Calculated properties

| compound | system | functional | remark | result |
|---|---|---|---|---|
| gaseous TaOCl | name: chlorooxotantalum | CCSD(T)//ωB97X-D3(BJ) | not checked against measurements; a ground state's spin is unsure; lacks the spin-orbit correction; lacks much of the ion's spin-orbit lowering | AEA 1.81 eV |
| gaseous MoCl3(NCMe)2 | name: bis(acetonitrile)trichloromolybdenum | B2GP-PLYP-D3(BJ)//ωB97X-D3(BJ) | not checked against measurements; a ground state's spin is unsure; the ion may have a lower form | EA (adiabatic, anion made up of loosely associated fragments) 1.63 eV |
| gaseous TaF5(NCMe) | name: (acetonitrile)pentafluorotantalum | ωB97M-V//ωB97X-D3(BJ) | not checked against measurements; the ion may have a lower form | AEA 1.08 eV |
| gaseous SiH2(PH3) | name: dihydrido(phosphine)silicon | CCSD(T)//ωB97X-D3(BJ) | not checked against measurements | EA (adiabatic, anion made up of loosely associated fragments) 0.27 eV; VDE of the anionic complex of weakly interacting fragments 1.15 eV |
| gaseous Si(SiMe3)Cl3 | name: trichloro(trimethylsilyl)silane | CCSD(T)//ωB97X-D3(BJ) | not checked against measurements | AEA 0.37 eV; E(neutral) − E(anion) at the anion's equilibrium geometry 2.54 eV |
| gaseous BMe(hfac) | name: (hexafluoroacetylacetonato)(methyl)boron | ωB97M-V//ωB97X-D3(BJ) | not checked against measurements | AEA 1.78 eV |
| gaseous ScPhCl | name: chloro(phenyl)scandium | ωB97M-V//ωB97X-D3(BJ) | not checked against measurements; spin-contaminated | EA (adiabatic, to the rearranged anion) 1.06 eV |
| gaseous SbH(iPr)2 | name: hydridodiisopropylantimony | CCSD(T)//ωB97X-D3(BJ) | not checked against measurements; the ion is at best metastable | AEA -0.61 eV; E(neutral) − E(anion) at the anion's equilibrium geometry 0.36 eV |